| formula | system | functional | remark | result |
|---|---|---|---|---|
| gaseous MnOCl⁺ | sextet, rearranged, cation of: chlorooxomanganese | ωB97X-D3(BJ) | a ground state's spin is unsure | d(Mn–O) 1.842 Å; d(Mn–Cl) 2.404 Å; angle subtended at Mn by Cl and O 45 deg |
| gaseous Mn(O2CH)2⁺ | quintet, cation of: bis(formato)manganese | ωB97X-D3(BJ) | - | centre-to-ligand Mn–O distance 1.919 Å; smallest O–Mn–O bond angle 68 deg; widest O–Mn–O angle 180 deg |